3C-SiC [F-43m], N on C's site next to a vacancy of Si, 3C polytype, charge -1, spin 1, about C3v symmetry, nucleus: Si with 4 C at 1.88 to 1.89 Å, 4.66 Å from the atom with the most spin, mean of 6 alike / r²SCAN on HSE06 geometries / net spin within the atom's Voronoi cell: 0.004 electrons
baddeleyite-type hafnium oxide, nearest-neighbor Nb_Hf–C_O pair, charge -2, spin 1/2, on the O site with 4 Hf at a mean 2.20 Å, about C1 symmetry, nucleus: Hf with 7 O at 2.05 to 2.27 Å, 3.43 Å from the atom with the most spin / r²SCAN on HSE06 geometries / net spin within the atom's Voronoi cell: 0.006 electrons